Computed values

Compound; Symmetry; Theory; Volume [Å³ per atom]
In3Ag5O4; C2/m; DFT-PBEsol; 18.4